Ta (space group Im-3m, #229), random distribution of Hf on the Ta sublattice, concentration of 3.0 per 100 host sites by DFT (PBEsol) → smallest nearest-neighbour separation between hafnium atoms 2.93 angstrom, d_min(Hf–Ta) 2.86 angstrom, smallest nearest-neighbour separation between tantalum atoms 2.75 angstrom